DFT results

| compound | space group | system | method | remark | result |
|---|---|---|---|---|---|
| TiSi2 | Fddd | C54 structure, axes b < a < c, in biaxial tension in (010), equal strains in the plane, free along its normal | r2SCAN meta-GGA | past the first instability in r2SCAN | dilatation (V − V0)/V0 at ε_biaxial = 10% 17.6 %; dilatation (V − V0)/V0 at ε_biaxial = 12% 21.4 %; dilatation (V − V0)/V0 at ε_biaxial = 14% 25.5 %; dilatation (V − V0)/V0 at ε_biaxial = 16% 29.6 %; dilatation (V − V0)/V0 at ε_biaxial = 18% 33.8 %; dilatation (V − V0)/V0 at ε_biaxial = 20% 38.0 % |
| bare Ru(0001) | - | bis(ethylcyclopentadienyl)ruthenium adsorbed on a full inhibitor layer of 1,3-dimethylimidazol-2-ylidene (bound by IMe → C5H7N2* + ½ H2; 3.8 per nm²), less one molecule per cell,, 1.57 nm² cell | r2SCAN+rVV10 | not checked against measurements | energy change on adsorption of the intact molecule (negative if bound) -1.02 eV |
| Lu₂Pt | Pnma | r2SCAN structure, axes b < a < c | LAK | - | specific Sharvin conductance, (111) plane 0.355 ×10¹⁵ S/m² |
| CHOH adsorbed on Ir(111) precovered with 11.6 F per nm² | - | 1.03 nm² cell | rev-vdW-DF2 | - | shortest C–Ir bond length between adsorbate and surface 2.00 angstrom; r(C–H) within the adsorbate 1.10 angstrom; r(C–O) within the adsorbate 1.25 angstrom; r(O–H) within the adsorbate 1.06 angstrom |
| wurtzite ZnO | P63mc | Sn on Zn's site next to a vacancy of Zn, charge +1, spin 1/2, about C1 symmetry | DD-PBE0 on HSE06 geometries | - | summed spin population Σρ(O) 0.98 electrons; summed spin population Σρ(Sn) 0.00 electrons; summed spin population Σρ(Zn) 0.02 electrons |
| amorphous InGaZnO4 (cooled at 270 K/ps) | - | O atom (bonded to 1 In and 2 Ga; 2.79 Å from the defect) at an O vacancy holding one H (charge +1; as H on metal; the missing O was bonded to 2 In and 1 Ga; nearest metals Ga at 1.9 Å, In at 2.1 Å, In at 2.5 Å, Ga at 3.5 Å and In at 3.5 Å) | r2SCAN meta-GGA | not checked against measurements; a learned potential made the glass; without the cell's charged background, about 0.2 eV higher per unit of positive charge; with the core hole its sign may differ | initial-state O 1s core-level binding energy shift relative to the O average in the defect-free film 0.91 eV; initial-state chemical shift of the O 1s XPS binding energy from the same atom's defect-free value 0.08 eV |
| 4H-SiC(0001), with one H on each top Si atom | - | band of the antisymmetric Mo-O stretch of O bonded to Mo (one mode per cell) at the reacting site after the step Si-H* + MoO2Cl2 → Si-MoO2Cl* + HCl, 1.0 nm² cell | GGA-PBEsol | not checked against measurements; the product may have lower forms; rough, from few k-points | in-plane infrared intensity Ix + Iy per cell 230 km/mol |
| the gas-phase ligand exchange SiHCl3 + TiCl4 → SiCl4 + TiHCl3 | - | - | ωB97X-D3(BJ) | - | Si–Cl internuclear separation for the new bond in the first-listed product 2.02 angstrom; Mayer bond order of the new Si-Cl bond in the first product 1.25; first product's Hirshfeld charge on silicon 0.34 e; newly formed Ti–H bond distance in product 2 1.65 angstrom; Ti-H Mayer BO (bond formed, product 2) 0.97; Hirshfeld partial charge q(Ti) in the second product 0.44 e |
| dissociation of CrO₂Br₂ into CrOBr₂ and O in the gas phase | - | - | r2SCAN-D4//ωB97X-D3(BJ) | not checked against measurements; the double hybrid and the other functionals disagree | energy required to break the bond at T = 0 K 4.73 eV |
| clean (110) surface of molybdenum | - | tetrakis(dimethylamido)hafnium adsorbed on a full inhibitor layer of butanal (bound by butanal → C4H7O* + ½ H2; 5.9 per nm²), 1.54 nm² cell | r2SCAN+rVV10 | not checked against measurements | energy change on adsorption of the intact molecule (negative if bound) -0.61 eV |
| Cl-terminated Si(100)-(2×1) (one Cl per dimer atom) | - | etch step (*O)(*Si)(*SiCl)SiCl + Cl2(g) → (*O)(*Si)SiCl2 + *SiCl2 (Cl2 breaking the Si-Si dimer bond; O inserted in one of its back bonds), 1.18 nm² cell | r2SCAN+rVV10 | - | Si-Cl distance at the transition state (a bond that the reaction forms, shorter of two) 2.64 Å; Si-Cl distance at the transition state (a bond that the reaction forms, longer of two) 4.58 Å; scissile Cl–Cl bond length in the transition-state geometry 2.14 angstrom; scissile Si–Si bond length in the transition-state geometry 2.64 angstrom |
| HF(ads) on surface-fluorinated monoclinic-phase HfO₂(1̄11) with 18.3 F per 100 Å² | - | coverage 0.76 per nm², intact | RPBE-D3//r2SCAN+rVV10 | not checked against measurements; the surface is metastable, as it has a lower form; a bond of the surface opens | adsorption energy E_ads (negative = exothermic) -0.36 eV |
| anatase TiO₂ | I4₁/amd | Cu_Ti center, charge +1, spin 2, about Cs symmetry, nucleus: O with 2 Ti at 1.89 to 1.96 Å and 1 Cu at 1.95 Å, 1.95 Å from the atom with the most spin, mean of 2 alike | HSE06 hybrid DFT | a lower, rearranged state exists | oxygen-17 hyperfine interaction tensor eigenvalue closest to zero -13.0 MHz; intermediate-magnitude principal value of the ¹⁷O hyperfine tensor -14.6 MHz; ¹⁷O A-tensor eigenvalue of largest magnitude -31.0 MHz; core correction A1c to the ¹⁷O Fermi-contact hyperfine coupling 5.39 MHz |
| InP | - | V_In center, charge -2, spin 1/2, about C3v symmetry, nucleus: In with 4 P at 2.51 to 2.59 Å, 4.9 Å from the atom with the most spin, mean of 6 alike | PBEsol on HSE06 geometries | - | spin-up minus spin-down electron count in the atom's Voronoi cell 0.000 electrons |
| adlayer of MeCp on Al/Sc-terminated Al3Sc(111) | - | 1.16 nm² cell | RPBE//rev-vdW-DF2 | not checked against measurements; the surface itself rearranges | E_f per adsorbate at 3.4 nm⁻² (average, referenced to CH₄(g) and H₂(g)) 7.43 eV |
| beta-Ga₂O₃ | C2/m | Ti_Ga center, octahedral Ga site, charge +1, no free-carrier scattering, 1e20 defects/cm³, averaged over directions | r2SCAN + T-matrix and Boltzmann transport | this method missed its lab check on dopants that give free carriers; the defect's scattering is probably a little low; the change in the bonds probably reaches beyond the atoms calculated | lattice thermal conductivity κL at room temperature including only the force-constant perturbation of the defect 17.9 W/mK |
| the reaction Mo((CH3)3CN)(NH3)* → Mo(NH3)* + (CH3)3CN* on Mo/N-terminated β-Mo2N(001) | - | - | optB88-vdW//rev-vdW-DF2 | the same calculation in rev-vdW-DF2 missed its lab check; the program warned about an electronic state; the barrier may be too low, as DFT didn't follow the whole path | activation barrier relative to the adsorbed reactant 0.93 eV |
| trimethylsilyl-passivated SiO₂ (101) surface (α-cristobalite model) with 2.4 ≡Si-O-SiMe3 and 2.4 OH per nm² | - | etch step (*O)Si(CH3)3 + HF(g) → *OH + SiF(CH3)3(g) (HF breaking the last Si-O back bond), 1.63 nm² cell | transition-state theory on r2SCAN+rVV10 | this method missed its lab check on barriers | base-10 logarithm of the forward rate per unoccupied site in s⁻¹, from the gas at 1 Torr, 25 °C -10.5; base-10 logarithm of the forward rate per unoccupied site in s⁻¹, from the gas at 1 Torr, 250 °C -5.1; base-10 logarithm of the forward rate per unoccupied site in s⁻¹, from the gas at 1 Torr, 600 °C -2.1; log10 of the unimolecular rate constant in s⁻¹ at 25 °C, adsorbed state to transition state -9.9; log10 of the unimolecular rate constant in s⁻¹ at 250 °C, adsorbed state to transition state -0.2; log10 of the unimolecular rate constant in s⁻¹ at 600 °C, adsorbed state to transition state 4.9 |
| Ge–H bond-breaking reaction of GeH(SiH₃)₂–H, a cluster model for SiGe, with OH⁻(aq) | - | 3 further explicit waters, etchant at 1 mol/L, direct path with no adduct | PBE0-D3(BJ)/SMD//B3LYP-D4 | this method missed its lab check; the change with temperature is unreliable; ωB97M-V's barriers for Ge and SiGe are far above those from measured etch rates | log10 of the Eyring rate constant per bond (s⁻¹) at 80 °C and 1 M etchant -6.2 |
| CuAl₂ | I4/mcm | jump of one matrix aluminum atom into an adjacent vacant aluminum site, 3.07 Å jump with fractional vector -0.32, 0, -0.5 | PBEsol + a wind-force scattering model | the same calculation in r2SCAN missed its lab check | electron-wind coefficient K = Z*_wind ρ for current along the jump (negative for a push along the electron flow) -95 uOhm cm |
| amorphous In-Ga oxide (In:Ga = 2:1) | - | 24 Ga atoms, defect-free, quenched sample 2 | r2SCAN meta-GGA | not checked against measurements; a learned potential made the glass | SD over atoms of the Ga 1s chemical shift (initial state) 0.20 eV; lowest Ga 1s binding energy relative to the mean over Ga atoms (initial state) -0.34 eV; highest initial-state Ga 1s binding energy minus the mean for the same atoms 0.43 eV |
| electron-induced loss of a singly charged chlorine cation from gas-phase WCl(OH) leaving neutral W(OH) and 2 free electrons | - | - | r2SCAN-D4//ωB97X-D3(BJ) | not checked against measurements; a ground state's spin is unsure | reaction threshold energy from thermochemistry at 0 K 17.89 eV |
| initial complex of WF₆ with AlH₃ on the gas-phase ligand-exchange pathway to WHF₅ + AlH₂F | - | singlet | ωB97X-D3(BJ) | - | d(W–F) for the bond broken by the reaction 1.89 angstrom; W-F MBO (bond broken on reaction) 0.82; d(Al–H) for the bond broken by the reaction 1.59 angstrom; Al-H MBO (bond broken on reaction) 0.94; distance between the W and H atoms that become bonded in the reaction 3.74 angstrom; MBO(W–H) for the bond formed during the reaction 0.00 |
| gas-phase dissociation BCl2(NHtBu)⁺ → BCl(NHtBu)⁺ + Cl | - | - | ωB97M-V//ωB97X-D3(BJ) | not checked against measurements | D(0 K) 1.99 eV |